BEEF-vdW on rescaled rev-vdW-DF2 geometries run on subsurface interstitial H under the Cu(100) surface, 1.7 H atoms/nm², most stable site 2.15 to 4.3 Å deep finished: incorporation energy of H with μ_H = ½ E(H₂) (gas-phase molecule, negative if exothermic) = 0.60 eV
r²SCAN+rVV10 run on (0001) face of alpha-quartz SiO₂ bearing 9.7 geminal silanols per square nanometer, etch step (*O)2SiF(OH) + HF(g) + HF(g) → (*O)2SiF2 + HF(g) + H2O(g) (HF replacing OH, with a second HF as the proton's relay), 1.44 nm² cell finished: highest occupied level of the slab relative to the vacuum level before reaction = -8.19 eV, lowest unoccupied orbital energy of the initial slab on the absolute vacuum scale = -1.93 eV, highest occupied eigenvalue of the reacted slab, referenced to the vacuum level, with no gas-phase products present = -8.17 eV, lowest unoccupied eigenvalue of the reacted slab, referenced to the vacuum level, with no gas-phase products present = -1.95 eV
r²SCAN run on alpha-tin monoxide (space group #129), Hᵢ, charge +1, C1 but nearly Cs symmetry, local vibrational mode: the 3rd highest of 3, a bend or wag of H across its bond to O (remark: the structure may be metastable in r2SCAN) finished: KE(defect H)/KE(mode) = 0.94, mode kinetic energy fraction on O at 0.99 Å from the defect's H = 0.04, angle of the mode eigenvector to the crystallographic c axis at the defect's hydrogen atom = 48 °
r²SCAN run on niobium nitride (space group #187), vacancy-mediated Ir diffusion, on Nb's site, paired with a vacancy of Nb (remark: this method missed its lab check) finished: E_a for diffusion at constant c_v = 1.86 eV
r²SCAN run on niobium phosphide (space group #109), free-standing (112) nanofilm (thickness 0.66 nm), 6 atomic layers, unlike faces with the top one Nb-terminated, with 3.4 Cl atoms/nm² adsorbed in an ordered layer on the top face (remark: magnetic here, unlike the bulk, perhaps spuriously) finished: z(Cl) − z(highest film atom) = 1.91 angstrom, minimum distance between adsorbed Cl and its nearest Nb neighbor = 2.55 angstrom
ωB97M-V/C-PCM//B3LYP-D4 with no outer waters and a literature proton hydration energy run on the aqueous equilibrium [Mg(C2H4NO2)(H2O)4]⁺ ⇌ [Mg(C2H4NO2)(OH)(H2O)3] + H⁺, ligand, in any protonation state: glycinate (remark: the same calculation in ωB97M-V/SMD missed its lab check) finished: −log₁₀ K_a (T = 25 °C) = 12.4
ωB97M-V/SMD//B3LYP-D4 run on acetic acid-assisted hydrolysis of the Si-N bond of Si(NHSiH₃)₂F-NHSiH₃ (a cluster model of silicon nitride) in aqueous solution, 3 further explicit waters, etchant at 1 mol/L, associative path (remark: this method missed its lab check; the change with temperature is unreliable; ωB97M-V's Si-N barriers are far below those from measured etch rates) finished: ΔG‡ at 80 °C (maximum rise in G from the reactants or any prior minimum) = 52.5 kJ mol⁻¹, common logarithm of the transition-state theory (TST) rate per bond per second in 1 molar etchant at 80 °C = 5.1
PBEsol run on amorphous InGaZnO₄ with a surface OH density of 6.9 nm⁻², band of the wag of SiH2 bonded to two O (mixed with the antisymmetric Si-O stretch of O bonded to Ga and Si; one mode per cell) at the reacting site after the step O-H* + O-SiH3* → (O)2SiH2* + H2 (earlier: SiH3(NiPr2) binds at O-H and loses NiPr2 as HNiPr2), 1.2 nm² cell (remark: not checked against measurements; one small patch, and a learned potential made the glass; the product may have lower forms; rough, from few k-points) finished: integrated IR absorption intensity per cell, summed over both in-plane polarisations = 320 km/mol
LDA run on PtSSe stacked AbC AcB on a ZrS₂ layer, its Se side down and S side up (Se-Pt-S), sites lettered from the bottom, anions in capitals, strained to a common lattice (remark: not checked against measurements) finished: interlayer spacing d (between the facing atomic planes) = 2.852 angstrom, Δφ (electrostatic potential in vacuum, above minus below) = -612.0 mV, interlayer shear mode (SM) frequency for rigid layers = 18.4 cm⁻¹, interlayer breathing frequency ω_LB in the rigid-layer model = 38.4 cm⁻¹
r²SCAN+rVV10//rev-vdW-DF2 run on the reaction N(CH3)2* → CH3NCH2* + H* on Pt(111) (remark: not checked against measurements) finished: Δ_rE for separately adsorbed species = -0.62 eV
HSE06 on r²SCAN+rVV10 geometries run on a bilayer of α-In2Se3-type Al2Se3 (fourfold side down) on α-In2Se3-type Al2Se3 (fourfold side up) in AcBbA BaAcB stacking, sites lettered from the bottom, anions in capitals (remark: not checked against measurements) finished: E_v relative to the top-surface vacuum level (maximum at k = 0.24 × ΓM from Γ) = -7.110 eV, VBM weight on layer 1 from the bottom = 50 %, VBM weight on layer 2 from the bottom = 50 %, CBM at M vs. vacuum (top surface) = -4.866 eV, share of the CBM partial charge density in layer 1 from the bottom = 50 %, share of the CBM partial charge density in layer 2 from the bottom = 50 %
HSE06 on r²SCAN geometries run on InGaZnO₄ (space group R3m) doped with 1.4×10²¹ cm⁻³ Ge on 11.1% of the Zn sites, crystal with Ga and Zn in separate layers, periodic array of neutral dopants, at the undoped r2SCAN lattice, site symmetry m, no spin-orbit coupling (remark: this method missed its lab check) finished: calculated bandgap shift upon doping, measured between the host-like band edges = -0.256 eV
r²SCAN run on a-In–Ga–Zn–O with cation ratio In:Ga:Zn = 5:1:3, Zn atom (bonded to 3 O; to 4 O without the defect; 3.60 Å from the defect) at interstitial H (charge -1; as a hydroxyl; nearest metals In at 2.3 Å, Zn at 2.5 Å, In at 2.5 Å, In at 2.7 Å and Zn at 3.0 Å) (remark: not checked against measurements; a learned potential made the glass; metals trap two of the electrons, and in HSE06 such forms are almost never as stable as charge +1; includes a lasting rearrangement of the glass; without the cell's charged background, about 0.2 eV higher per unit of positive charge; with the core hole its sign may differ) finished: initial-state ΔBE(Zn 1s) vs. the Zn mean in the defect-free film = 0.72 eV, initial-state Zn 1s core-level shift (CLS) from the same atom's binding energy in the pristine structure = 0.77 eV
r²SCAN run on amorphous oxide of Ga and Zn in the atomic ratio 1:1, O vacancy (charge +1; the missing O was bonded to 2 Ga and 1 Zn; nearest metals Ga at 1.6 Å, Ga at 2.0 Å, Zn at 2.4 Å, Zn at 3.1 Å and Zn at 3.2 Å) (remark: not checked against measurements; a learned potential made the glass; this form is never the stable one in HSE06) finished: square root of the second central moment of the full EPR spectrum due to In, Ga and H hyperfine interactions = 67.3 mT, square root of the second central moment of the full EPR spectrum due to In, Ga and H hyperfine interactions without the nucleus contributing most = 2.4 mT, spin PR (fraction of the ~160-atom supercell) = 0.041
r²SCAN run on a-In–Ga–Zn–O with cation ratio In:Ga:Zn = 2:1:1, Zn atom (bonded to 4 O; to 5 O without the defect; 2.14 Å from the defect) at an O vacancy (charge 0; the missing O was bonded to 3 In and 1 Zn; nearest metals In at 1.8 Å, Zn at 2.1 Å, In at 2.3 Å, In at 2.3 Å and Ga at 3.3 Å) (remark: not checked against measurements; a learned potential made the glass; with the core hole its sign may differ) finished: initial-state ΔBE(Zn 1s) vs. the Zn mean in the defect-free film = 0.24 eV, initial-state Zn 1s core-level shift (CLS) from the same atom's binding energy in the pristine structure = 0.66 eV
LAK on r²SCAN geometries run on Zn₂SnO₄ (P₄₁₂₂) with 6.25% of the O sites occupied by Cl (3.1×10²¹ cm⁻³), periodic array of neutral dopants, site beside 3 Zn and 1 Sn, at the undoped r2SCAN lattice, no spin-orbit coupling (remark: the same calculation in HSE06 missed its lab check) finished: optical bandgap increase with E_F raised rigidly in the undoped host bands to give the same electron count = 1.902 eV, rigid-band conductivity effective mass of the pure host at the same free-electron density = 0.575 m_0, unscreened plasma frequency ħω_p (rigid-band model of the undoped host, same electron density) = 2.72 eV
HSE06 run on MgO (space group Fm-3m), Tc on Mg's site, charge +1, spin 1, about D4h symmetry, nucleus: O with 1 Tc at 2.05 Å and 5 Mg at 2.14 to 2.19 Å, 2.05 Å from the atom with the most spin, mean of 2 alike finished: ¹⁷O A_iso = -2.01 MHz, axial component of the ¹⁷O hyperfine tensor, (A∥ − A_iso)/2 = 4.21 MHz, oxygen-17 quadrupole coupling constant (QCC) = -2.34 MHz, asymmetry parameter of the electric-field-gradient (EFG) tensor = 0.00, net unpaired spin inside the atomic Voronoi polyhedron = 0.102 electrons, l = 0 projected spin population in the atom's PAW sphere = 0.001 electrons
r²SCAN run on 4H-silicon carbide, (Ti(Si)–Mg(Si)) defect complex, 4H polytype, charge -2, C1 symmetry, local vibrational mode: the highest of 5, mostly of atoms other than the defect's Mg (remark: may lie within the host's longitudinal optical band) finished: kinetic energy fraction of the mode localized on a C neighbor at 2.07 Å from the defect Mg = 0.37, kinetic energy fraction of the mode localized on the larger contributor of the 2 C neighbors at 2.08 Å from the defect Mg = 0.15, fraction of the mode's kinetic energy on a C atom 2.08 Å from the defect's Mg atom (smaller fraction of 2 such atoms) = 0.05, kinetic energy fraction of the mode localized on a C neighbor at 2.09 Å from the defect Mg = 0.03
one-shot HSE06 on r²SCAN+rVV10 orbitals and geometries run on m-HfO₂ (001) slab in vacuum (P21/c, 6 cation layers), 2×1 cell, bare, doped with 1 Ca for Hf and 1 O vacancy per 53 Å² cell, dopants in the second cation layer (remark: not checked against measurements; includes a lasting rearrangement of the host; includes a move of the O vacancy to the surface) finished: energy of solution per Ca ion, rock-salt CaO taken up, monoclinic HfO₂ given off = 0.795 eV per Ca
HSE06 run on oxygen interstitial near the heterointerface of an amorphous HfO₂ film on amorphous InGaZnO₄, 0.7 Å into the amorphous InGaZnO4 from interface 1, bonded to 1 In + 1 O at charge +1, bonded to 1 Ga + 1 In + 1 Zn at charge -2 (remark: one site in one model; the defect moves or rebonds away from this site; its depth differs with its charge; this method missed its lab check) finished: effective correlation energy U_eff at charge state 0 = 1.35 eV
transition-state theory on HSE06-D3(BJ)//r²SCAN+rVV10 run on β-Si₃N₄(0001) surface terminated with 6.0 F and 6.0 NH per nm², ligand transfer F* + GeCl4 → Cl* + GeFCl3, which hands Cl to a top Si atom (originally bonded to 3 N and 1 F), 1.50 nm² cell (remark: r2SCAN+rVV10 missed its lab check on barriers) finished: log10 of the pseudo-first-order rate constant in s⁻¹ per free site, from the gas at 1 Torr and 150 °C = -24.8, log10 of the pseudo-first-order rate constant in s⁻¹ per free site, from the gas at 1 Torr and 250 °C = -19.8, log10 of the pseudo-first-order rate constant in s⁻¹ per free site, from the gas at 1 Torr and 350 °C = -16.5, log10(k/s⁻¹) from the adsorbed state at 150 °C = -18.7, log10(k/s⁻¹) from the adsorbed state at 250 °C = -12.9, log10(k/s⁻¹) from the adsorbed state at 350 °C = -8.9
non-spin-polarized r²SCAN+rVV10//rev-vdW-DF2 run on MoI* + H* → Mo* + HI* on Mo(111) (remark: the same calculation in rev-vdW-DF2 missed its lab check; these minima needn't be the lowest) finished: forward barrier height from the neighbouring reactant-side minimum to the transition state = 2.732 eV, activation energy for the back reaction from the local minimum just after the saddle point = 0.020 eV
HSE06-D3//r²SCAN+rVV10 run on HfCp(NMe2)3 adsorbed on bare GaN(10-10), coverage 0.55 per nm², intact (remark: not checked against measurements; partly dissociated, with a bond stretched by over 18%; at best metastable, as a reacted form is lower in r2SCAN+rVV10) finished: electronic adsorption energy ΔE_ads, exothermic negative = -3.95 eV
PBEsol on HSE06 geometries run on β-gallium oxide, (Hᵢ–Ti(Ga)) defect complex, charge +1, spin 1/2, on the Ga site with 6 O at a mean 2.00 Å, about C1 symmetry, nucleus: Ga with 4 O at 1.83 to 1.86 Å, 3.33 Å from the atom with the most spin (remark: rough, as it's sensitive to the k-mesh; the isotropic part lacks core polarization) finished: gallium-69 contact hyperfine constant = 11.0 MHz, dipolar hyperfine coupling T(⁶⁹Ga) (A∥ = A_iso + 2T) = 1.33 MHz
r²SCAN+rVV10 run on rock salt-type GaN:Li,Ta (8.33% Li, 8.33% Ta, relative to all cations), stress-free, one quasi-random Ga40Li4Ta4N48 cell finished: mean Bader net atomic charge on gallium = 1.75 e, mean Bader net atomic charge on tantalum = 2.65 e, mean Bader net atomic charge on lithium = 0.89 e, mean Bader net atomic charge on nitrogen = -1.75 e
HSE06-D3(BJ)//r²SCAN+rVV10 run on F-covered bixbyite Y₂O₃(111) with 3.1 F atoms per nm², ligand transfer F* + Si(CH3)4 → CH3* + SiF(CH3)3, which hands CH3 to a top Y atom (originally bonded to 3 O and 3 F), 1.94 nm² cell (remark: r2SCAN+rVV10 missed its lab check on barriers; the reagent may bind far more strongly at the surface's O) finished: E(TS) − E(adsorbed state) = 2.84 eV, highest overall barrier between any state and a later state, with the desorption step counted = 2.84 eV
r²SCAN run on HZO (space group #7), (Ta(Hf)–N(O)) defect complex, polar orthorhombic phase, Hf and Zr in alternate (001) planes, charge -2, on the O site with 2 Hf at 2.13 to 2.25 Å and 2 Zr at 2.13 to 2.26 Å (remark: such values missed their lab check) finished: initial-state O 1s ΔBE referenced to the defect-free host (1 atom, distance to defect center 2.2 Å, algebraic minimum over 2 nonequivalent sites at that distance) = -0.21 eV, O 1s BE shift vs. defect-free bulk in the initial-state approximation (single atom 2.2 Å from the defect centre, higher-valued of 2 environments at this distance) = 0.00 eV, O 1s E_B(defective) − E_B(pristine), initial state only, single atom, 3rd highest value of 3 kinds of site at 2.7 Å from the defect centre = -0.67 eV, O 1s BE(defective) − BE(pristine), initial state only, single atom, 2nd highest value of 3 kinds of site at 2.7 Å from the defect centre = -0.40 eV, oxygen 1s initial-state core-level shift (CLS) in binding energy with respect to the pristine crystal, for the one atom with the highest value among 3 inequivalent types 2.7 Å from the center of the defect = -0.18 eV, initial-state O 1s core-level binding energy shift relative to the pristine crystal for an atom 3.0 Å from the defect center = 0.08 eV
r²SCAN+rVV10 run on (2×1) Si(001) with H termination everywhere else, band of the Si-Si stretch of SiH3 bonded to Si (mixed with the motion of the slab's own bonds; one mode per cell) at the reacting site after the step Si2H6(g) → Si2H5* + H* (at the two atoms of one dimer (bare Si and bare Si)), 2.4 nm² cell (remark: not checked against measurements; the product may have lower forms) finished: per-cell infrared absorption intensity for light polarized normal to the surface = 0.0 km/mol
HSE06 run on Pb2ZrTiO6 (space group R3m), P on O's site, on the 9b site with 1 Zr + 1 Ti + 1 Pb neighbours at a mean 2.19 Å, with the pure elements as reservoirs (remark: an unsure finite-size correction; not checked against measurements) finished: formation energy for E_F in the middle of the band gap = 3.03 eV, defect charge state q (E_F at midgap) = 7 e, defect formation energy at the valence band maximum (q = +7) = -10.69 eV
LAK on r²SCAN geometries run on amorphous In-Ga-Zn oxide (In:Ga:Zn = 1:2:1), O atom (bonded to 2 Ga and 1 Zn; 3.03 Å from the defect) at an O vacancy (charge +2; the missing O was bonded to 2 Ga and 1 Zn; nearest metals Ga at 1.9 Å, Zn at 2.3 Å, Ga at 2.6 Å, Zn at 3.2 Å and Zn at 3.2 Å) (remark: such values missed their lab check; a learned potential made the glass) finished: ¹⁷O C_Q = 5.76 MHz
r²SCAN run on zinc telluride (space group #216), Sb(Zn), in its lowest form at each charge (remark: not checked against measurements) finished: principal value of the isotropic elastic dipole tensor, P, for q = +1 and E_F = E_VBM (positive = expansive) = 9.2 eV
rev-vdW-DF2 run on bare (1̄11) surface of the monoclinic polymorph of ZrO₂, ordered monolayer of the thiol C11H25NS (R-SH → RS* + H*, R = 11-aminoundecyl, H* on a surface anion) (remark: not checked against measurements; a small difference, which magnifies errors; at one density or more, protons moved, so the layer isn't quite the equation's product) finished: energy change per molecule added on taking the packing density from 2.25 to 4.51 per nm² (negative if energy is released) = -1.7 eV